First-principles data

With TASK, we obtain for 2H-silicon carbide (space group P6₃mc, No. 186) a TASK-calculated energy separation between the lowest direct gap and the fundamental gap of 2.03 eV.

Calculations on sodium cyanate (space group R3m, No. 160) with TASK yield a TASK-calculated energy separation between the lowest direct gap and the fundamental gap of 0.18 eV.

With TASK, we obtain for ZnIn₂SnO₆ (space group Ibca, No. 73) a TASK-calculated energy separation between the lowest direct gap and the fundamental gap of 0.00 eV.

With TASK, we obtain for CuScSe₂ (space group C2/m, No. 12) a TASK-calculated energy separation between the lowest direct gap and the fundamental gap of 0.06 eV.